Computed values

D022 TaPd3 (space group I4/mmm), Ag substitutional on Ta, 1 in 9; GGA-PBEsol; substitution energy E_sub 1.77 eV
MgZr3Ti2 intermetallic (space group P4/mmm), In substitutional on Mg, 1 in 4; r²SCAN; substitution energy E_sub -0.87 eV
PbSnSeTe (space group R-3m), P substitutional on Te (next to 6 Sn), 1 in 8; HSE (remark: doubtful: it includes the strain energy of another functional's geometry); substitution energy E_sub 1.35 eV
FeSi2 (space group Cmce), W substituting for Fe (site 2 of 2), 1 in 8; HSE; substitution energy E_sub 1.29 eV
Sc2SbS (space group R-3m), Se substitutional on S, 1 in 7; SevenNet-0 (machine-learned potential); substitution energy E_sub 0.32 eV
YNiP2 (yttrium nickel phosphide) (space group I-4m2), Te substitutional on P, 1 in 18; r²SCAN; substitution energy E_sub 1.14 eV
KInBr3 (potassium indium bromide) (space group P-3), Tl substitutional on In (site 2 of 2), 1 in 8; GGA-PBEsol; substitution energy E_sub 0.75 eV
HfRh4Zn2Si (hafnium rhodium zinc silicide) (space group P4/mmm), Sb substitutional on Si, 1 in 4; optPBE-vdW (remark: doubtful: it includes the strain energy of another functional's geometry); substitution energy E_sub 1.32 eV
Al6C3N2 (space group R-3m), Si substitutional on C (4-fold site), 1 in 12; HSE; substitution energy E_sub 5.10 eV
Mg3Rh3Bi intermetallic (space group R-3m), As substitutional on Bi, 1 in 4; PET-MAD-S 1.6 (machine-learned potential); substitution energy E_sub -0.71 eV
CaLaCuTe3 (space group Cmcm), Li substituting for Cu, 1 in 6; GGA-PBEsol; substitution energy E_sub -1.29 eV
La2Ag3Cu2 intermetallic (space group C2/m), Au substitutional on Ag (11-fold site), 1 in 12; MS-PBEl (remark: doubtful: it includes the strain energy of another functional's geometry); substitution energy E_sub -0.80 eV
BaTaRuAs2 (space group I-4m2), Si substituting for As, 1 in 10; r2SCAN+SOC (remark: doubtful: it includes the strain energy of another functional's geometry); substitution energy E_sub 0.82 eV
Y2Pd2In intermetallic (space group P4/mbm), Ni substitutional on Pd, 1 in 12; SevenNet-l3i5 (machine-learned potential); substitution energy E_sub 0.93 eV
C54-titanium disilicide, Ag substitutional on Si, 1 in 24; r²SCAN; substitution energy E_sub 2.35 eV
C15 TiCr2, Sn substitutional on Ti, 1 in 8; r²SCAN; substitution energy E_sub 0.61 eV
MgZnO2 (space group P3m1), Al substituting for Zn, 1 in 9; PET-OMAD-S (machine-learned potential); substitution energy E_sub -2.57 eV
Mg2Cd3Se2Te3 (space group Cm), Sb substitutional on Te (site 2 of 3), 1 in 9; r2SCAN+D3(BJ) (remark: doubtful); substitution energy E_sub 1.94 eV
SrRh2As2 (space group I4/mmm), Sn substituting for As, 1 in 10; MACE-MPA-0 (machine-learned potential); substitution energy E_sub 0.35 eV
BaScP2O8 (space group P-3m1), Si substituting for P, 1 in 6; PET-OMat-S (machine-learned potential); substitution energy E_sub 1.64 eV
In6PAs5 (space group R3), Sn substitutional on As (site 2 of 3), 1 in 20; r²SCAN (remark: doubtful); substitution energy E_sub 1.74 eV
KRhTe2 (potassium rhodium telluride) (space group R3m), Mn substitutional on Rh, 1 in 7; r2SCAN+rVV10; substitution energy E_sub 0.08 eV
Ba2NH (space group R3m), P substituting for N, 1 in 7; BLYP (remark: doubtful: it includes the strain energy of another functional's geometry); substitution energy E_sub -0.28 eV
ferroelectric lithium metatantalate, Si substitutional on O, 1 in 24; HSE; substitution energy E_sub 9.39 eV